First-principles data

When amorphous Hf76Al24 oxynitride with 50% N is calculated with r2SCAN+rVV10 (remark: a learned potential made the glass), the harmonic lattice specific heat CV at 100 K is 0.113 J/g·K, the harmonic lattice specific heat CV at 150 K is 0.168 J/g·K, the harmonic lattice specific heat CV at 200 K is 0.214 J/g·K, the harmonic lattice specific heat CV at 250 K is 0.250 J/g·K, the harmonic lattice specific heat CV at 300 K is 0.277 J/g·K and the harmonic lattice specific heat CV at 400 K is 0.313 J/g·K.

When amorphous Se-Te-Ge-As (28 at.% Te, 22 at.% Ge and 19 at.% As, balance Se) is calculated with r2SCAN+rVV10 (remark: a learned potential made the glass), the harmonic lattice specific heat CV at 100 K is 0.199 J/g·K, the harmonic lattice specific heat CV at 150 K is 0.233 J/g·K, the harmonic lattice specific heat CV at 200 K is 0.250 J/g·K, the harmonic lattice specific heat CV at 250 K is 0.258 J/g·K, the harmonic lattice specific heat CV at 300 K is 0.263 J/g·K and the harmonic lattice specific heat CV at 400 K is 0.269 J/g·K.

We ran r2SCAN+rVV10 on amorphous Ta38Si30Zr22Y10 oxide (remark: a learned potential made the glass) and found that its harmonic lattice specific heat CV at 100 K is 0.160 J/g·K, its harmonic lattice specific heat CV at 150 K is 0.240 J/g·K, its harmonic lattice specific heat CV at 200 K is 0.304 J/g·K, its harmonic lattice specific heat CV at 250 K is 0.353 J/g·K, its harmonic lattice specific heat CV at 300 K is 0.391 J/g·K and its harmonic lattice specific heat CV at 400 K is 0.444 J/g·K.

We ran r2SCAN on amorphous Fe66B18Hf16 (remark: a learned potential made the glass) and found that its harmonic lattice specific heat CV at 500 K is 0.351 J/g·K and its harmonic lattice specific heat CV at 600 K is 0.357 J/g·K.

We ran r2SCAN+rVV10 on amorphous lanthanum hafnium oxide (Hf/(La+Hf) = 0.46) (remark: a learned potential made the glass) and found that its harmonic lattice specific heat CV at 100 K is 0.144 J/g·K, its harmonic lattice specific heat CV at 150 K is 0.204 J/g·K, its harmonic lattice specific heat CV at 200 K is 0.247 J/g·K, its harmonic lattice specific heat CV at 250 K is 0.277 J/g·K, its harmonic lattice specific heat CV at 300 K is 0.299 J/g·K and its harmonic lattice specific heat CV at 400 K is 0.325 J/g·K.

When amorphous AlSiBON (14.9 at.% Al, 13.6 at.% Si, 11.6 at.% B, 45.5 at.% O and 14.4 at.% N) is calculated with r2SCAN+rVV10 (remark: a learned potential made the glass), the harmonic lattice specific heat CV at 500 K is 1.05 J/g·K and the harmonic lattice specific heat CV at 600 K is 1.12 J/g·K.

We ran r2SCAN+rVV10 on amorphous zirconium silicon oxide (Zr0.51Si0.49O2) (remark: a learned potential made the glass) and found that its harmonic lattice specific heat CV at 500 K is 0.680 J/g·K and its harmonic lattice specific heat CV at 600 K is 0.714 J/g·K.

We ran r2SCAN+rVV10 on amorphous titanium aluminum hafnium oxide (Al/(Ti+Al+Hf) = 0.4, Hf/(Ti+Al+Hf) = 0.12) (remark: a learned potential made the glass) and found that its harmonic lattice specific heat CV at 100 K is 0.194 J/g·K, its harmonic lattice specific heat CV at 150 K is 0.323 J/g·K, its harmonic lattice specific heat CV at 200 K is 0.432 J/g·K, its harmonic lattice specific heat CV at 250 K is 0.517 J/g·K, its harmonic lattice specific heat CV at 300 K is 0.581 J/g·K and its harmonic lattice specific heat CV at 400 K is 0.667 J/g·K.

When amorphous GeTe (atomic ratio Ge:Te = 14.3:85.7) is calculated with r2SCAN+rVV10 (remark: a learned potential made the glass), the harmonic lattice specific heat CV at 500 K is 0.206 J/g·K and the harmonic lattice specific heat CV at 600 K is 0.207 J/g·K.

When amorphous Hf68Si21La11 oxide is calculated with r2SCAN+rVV10 (remark: a learned potential made the glass), the harmonic lattice specific heat CV at 100 K is 0.132 J/g·K, the harmonic lattice specific heat CV at 150 K is 0.194 J/g·K, the harmonic lattice specific heat CV at 200 K is 0.243 J/g·K, the harmonic lattice specific heat CV at 250 K is 0.281 J/g·K, the harmonic lattice specific heat CV at 300 K is 0.309 J/g·K and the harmonic lattice specific heat CV at 400 K is 0.347 J/g·K.

We ran r2SCAN+rVV10 on amorphous Si58B42 oxynitride with 18% N (remark: a learned potential made the glass) and found that its harmonic lattice specific heat CV at 100 K is 0.266 J/g·K, its harmonic lattice specific heat CV at 150 K is 0.419 J/g·K, its harmonic lattice specific heat CV at 200 K is 0.555 J/g·K, its harmonic lattice specific heat CV at 250 K is 0.674 J/g·K, its harmonic lattice specific heat CV at 300 K is 0.777 J/g·K and its harmonic lattice specific heat CV at 400 K is 0.939 J/g·K.

When amorphous Te-S-As (38 at.% S and 12 at.% As, balance Te) is calculated with r2SCAN+rVV10 (remark: a learned potential made the glass), the harmonic lattice specific heat CV at 500 K is 0.287 J/g·K and the harmonic lattice specific heat CV at 600 K is 0.289 J/g·K.

When FeNiB glass (atomic ratio Fe:Ni:B = 50:25:25) is calculated with r2SCAN (remark: a learned potential made the glass), the harmonic lattice specific heat CV at 500 K is 0.515 J/g·K and the harmonic lattice specific heat CV at 600 K is 0.525 J/g·K.

When amorphous tungsten niobium tantalum lead oxide (Nb/(W+Nb+Ta+Pb) = 0.31, Ta/(W+Nb+Ta+Pb) = 0.28, Pb/(W+Nb+Ta+Pb) = 0.05) is calculated with r2SCAN+rVV10 (remark: a learned potential made the glass; the cells have voids), the harmonic lattice specific heat CV at 100 K is 0.152 J/g·K, the harmonic lattice specific heat CV at 150 K is 0.217 J/g·K, the harmonic lattice specific heat CV at 200 K is 0.267 J/g·K, the harmonic lattice specific heat CV at 250 K is 0.305 J/g·K, the harmonic lattice specific heat CV at 300 K is 0.334 J/g·K and the harmonic lattice specific heat CV at 400 K is 0.373 J/g·K.

We ran r2SCAN on amorphous Fe61Co27B12 (remark: a learned potential made the glass) and found that its harmonic lattice specific heat CV at 100 K is 0.232 J/g·K, its harmonic lattice specific heat CV at 150 K is 0.326 J/g·K, its harmonic lattice specific heat CV at 200 K is 0.379 J/g·K, its harmonic lattice specific heat CV at 250 K is 0.411 J/g·K, its harmonic lattice specific heat CV at 300 K is 0.431 J/g·K and its harmonic lattice specific heat CV at 400 K is 0.454 J/g·K.

When amorphous hafnium silicon aluminum oxide (Si/(Hf+Si+Al) = 0.19, Al/(Hf+Si+Al) = 0.07) is calculated with r2SCAN+rVV10 (remark: a learned potential made the glass), the harmonic lattice specific heat CV at 100 K is 0.128 J/g·K, the harmonic lattice specific heat CV at 150 K is 0.191 J/g·K, the harmonic lattice specific heat CV at 200 K is 0.242 J/g·K, the harmonic lattice specific heat CV at 250 K is 0.281 J/g·K, the harmonic lattice specific heat CV at 300 K is 0.311 J/g·K and the harmonic lattice specific heat CV at 400 K is 0.352 J/g·K.

We ran r2SCAN+rVV10 on amorphous Se-As-Ge (11 at.% As and 5 at.% Ge, balance Se) (remark: a learned potential made the glass) and found that its harmonic lattice specific heat CV at 500 K is 0.313 J/g·K and its harmonic lattice specific heat CV at 600 K is 0.315 J/g·K.

We ran r2SCAN+rVV10 on amorphous Si0.408C0.592:H (29 at.% H, mass density 2.321 g cm⁻³) (remark: a learned potential made the glass) and found that its harmonic lattice specific heat CV at 100 K is 0.178 J/g·K, its harmonic lattice specific heat CV at 150 K is 0.355 J/g·K, its harmonic lattice specific heat CV at 200 K is 0.532 J/g·K, its harmonic lattice specific heat CV at 250 K is 0.699 J/g·K, its harmonic lattice specific heat CV at 300 K is 0.845 J/g·K and its harmonic lattice specific heat CV at 400 K is 1.07 J/g·K.

When amorphous Si52Y29K13Ca6 oxide is calculated with r2SCAN+rVV10 (remark: a learned potential made the glass), the harmonic lattice specific heat CV at 500 K is 0.741 J/g·K and the harmonic lattice specific heat CV at 600 K is 0.777 J/g·K.

When amorphous Ni82B6P6Si6 is calculated with r2SCAN (remark: a learned potential made the glass), the harmonic lattice specific heat CV at 500 K is 0.456 J/g·K and the harmonic lattice specific heat CV at 600 K is 0.462 J/g·K.

We ran r2SCAN+rVV10 on amorphous silicon boron germanium lithium oxide (B/(Si+B+Ge+Li) = 0.25, Ge/(Si+B+Ge+Li) = 0.1, Li/(Si+B+Ge+Li) = 0.09) (remark: a learned potential made the glass) and found that its harmonic lattice specific heat CV at 100 K is 0.274 J/g·K, its harmonic lattice specific heat CV at 150 K is 0.420 J/g·K, its harmonic lattice specific heat CV at 200 K is 0.544 J/g·K, its harmonic lattice specific heat CV at 250 K is 0.650 J/g·K, its harmonic lattice specific heat CV at 300 K is 0.739 J/g·K and its harmonic lattice specific heat CV at 400 K is 0.878 J/g·K.

When Co-P-B glass (18 at.% P and 12 at.% B, balance Co) is calculated with r2SCAN (remark: a learned potential made the glass), the harmonic lattice specific heat CV at 100 K is 0.226 J/g·K, the harmonic lattice specific heat CV at 150 K is 0.325 J/g·K, the harmonic lattice specific heat CV at 200 K is 0.386 J/g·K, the harmonic lattice specific heat CV at 250 K is 0.424 J/g·K, the harmonic lattice specific heat CV at 300 K is 0.448 J/g·K and the harmonic lattice specific heat CV at 400 K is 0.476 J/g·K.

We ran r2SCAN+rVV10 on amorphous Hf-Si-O (cation ratio Hf:Si = 82:18) (remark: a learned potential made the glass) and found that its harmonic lattice specific heat CV at 500 K is 0.356 J/g·K and its harmonic lattice specific heat CV at 600 K is 0.370 J/g·K.

We ran r2SCAN+rVV10 on amorphous As-Te-Se (33 at.% Te and 27 at.% Se, balance As) (remark: a learned potential made the glass) and found that its harmonic lattice specific heat CV at 100 K is 0.200 J/g·K, its harmonic lattice specific heat CV at 150 K is 0.231 J/g·K, its harmonic lattice specific heat CV at 200 K is 0.245 J/g·K, its harmonic lattice specific heat CV at 250 K is 0.252 J/g·K, its harmonic lattice specific heat CV at 300 K is 0.257 J/g·K and its harmonic lattice specific heat CV at 400 K is 0.261 J/g·K.